compound, space group, functional, remark, alloy formation enthalpy from the Pm3̄m parent compounds NbIr₃ and NbCo₃ [meV/atom]
Nb₂Co₅Ir, I4/mmm, LDA, doubtful: it includes the strain energy of another functional's geometry, 22.05